Formula & Symmetry & Functional & Result \\
\hline
MnIr2Al4 & R-3m & r²SCAN & energy of formation -0.85 eV/atom \\
PbHfO$_3$ (lead hafnium oxide) & Amm2 & r2SCAN+rVV10 & density 10.15 g/cm³; energy above competing phases 19 meV/atom; cohesive energy 6.48 eV/atom \\